Calculated properties

Formula	Space group	System	Method	Remark	Result
silver titanium sulfide Ag2TiS3	#9	-	r2SCAN meta-GGA	-	calculated energy gap 1.26 eV
gamma-SeO2	#26	+3.6% shear strain between [001] and [100]	rev-vdW-DF2	-	hole conductivity effective mass (directional harmonic mean) 2.745 mₑ; total energy per atom referenced to zero strain 0.437 meV per atom; shearing stress 0.276 GPa
indium gallium aluminum arsenide In4GaAlAs6	#8	-	PET-MAD-S 1.6 (machine-learned potential)	-	E_f -0.41 eV per atom
HfBi	P213	-	r2SCAN meta-GGA	-	E_f -0.22 eV per atom
vanadium oxide VO2	#58	on the lattice of MnO2	DFT (PBEsol)	-	average nearest-neighbor distance 1.854 Å; average nearest-neighbor distance at the 6-coordinate V site 1.877 Å
stannite-type CuMn2InSe4	#121	-0.5% uniaxial strain along [110]	LC-ωPBE	-	calculated energy gap 6.44 eV
Ag2CdSnS2Se2	#40	-	DFT (PBEsol)	-	D(E) averaged from about 0.4 eV below to about 0.4 eV above EF 0.315 states/eV per atom; ΔE relative to the Fmm2 configuration 80.03 meV per atom
francium copper sulfide FrCu3S2	#164	-	PET-MAD-S 1.6+D3(BJ) (machine-learned potential)	doubtful: it relaxed to a cell whose proportions differ from the given one's by over 8%; without LO-TO splitting	highest optical phonon frequency at Γ 407 1/cm
O1-NiO2	P-3m1	+2.25% shear strain between [11-20] and [1-100]	TM	doubtful	electron effective mass m* 0.85 mₑ
TiTaCo	Fmmm	+4.5% biaxial strain in the (010) plane, other dimensions held	r2SCAN meta-GGA	-	D(E) averaged from about 0.2 eV below to about 0.2 eV above EF 1.194 states/eV per atom; total energy per atom referenced to zero strain 72.10 meV per atom; average in-plane stress (σxx + σyy)/2 (tensile > 0) 15.68 GPa
Pd3Fe7 intermetallic	#12	spins alternating (010) planes	HSE06 hybrid DFT	doubtful: it includes the strain energy of another functional's geometry	energy relative to the ferromagnetically initialized state 248.1 meV per Fe atom
strontium silver telluride SrAg2Te2	#139	-	GW (G0W0@r2SCAN)	-	calculated direct band gap 1.322 eV
Pd6Cu intermetallic	#12	-	SG4	-	D(E) averaged from about 0.2 eV below to about 0.2 eV above EF 1.623 states/eV per atom
magnesium gallium selenide MgGa2Se4	#160	-	HSE06 hybrid DFT	-	crystallographic density Dx 5.003 g cm⁻³; average nearest-neighbor distance 2.518 Å; lattice parameter a 7.655 Å; lattice constant c 18.82 Å; average nearest-neighbor distance at the 4-coordinate Se site 2.592 Å
BaMg2LaMn intermetallic	#123	-	r2SCAN meta-GGA	-	D(E) averaged from about 0.2 eV below to about 0.2 eV above EF 0.790 states/eV per atom; spin polarization near the Fermi level -23.65 %; highest spin moment of any atom 3.251 Bohr magnetons
C4H8N2OS	#14	-	r2SCAN meta-GGA	-	calculated energy gap 3.21 eV
K2Cd2STeSe	#8	-	MS-B86bl	-	hole conductivity effective mass (directional harmonic mean) 0.583 mₑ
MnNi2 intermetallic	#11	-	DFT (PBEsol)	-	calculated energy gap 0.00 eV
Heusler FeNi2Ga	-	spins parallel	optB86b-vdW	-	average volume per atom 11.6 Å^3/atom
CuSiF6	#148	-	OFR2	-	total magnetic moment per atom 0.12 Bohr magnetons per atom
Sr2RhAl	R3m	-	HSE06 hybrid DFT	-	calculated energy gap 0.00 eV
RbAsH6	Pmmm	at 2.5 GPa	rVV10	-	average volume per atom 12.4 Å^3/atom
cobalt aluminum silicide Co4Al3Si	#123	at 5 GPa	r2SCAN meta-GGA	-	D(E) averaged from about 0.2 eV below to about 0.2 eV above EF 0.296 states/eV per atom; spin polarization near the Fermi level 57.69 %; highest spin moment of any atom 0.709 Bohr magnetons; orbital magnetic moment of the most magnetic element 0.007 Bohr magnetons
scandium platinum arsenide ScPt5As	#123	-	DFT (PBEsol)	-	D(E) averaged from about 0.2 eV below to about 0.2 eV above EF 0.210 states/eV per atom; Hill shear modulus 81.98 GPa; VRH Young's modulus 218.3 GPa; elastic stiffness c11 308.8 GPa; elastic stiffness c12 176.0 GPa; elastic stiffness c13 167.9 GPa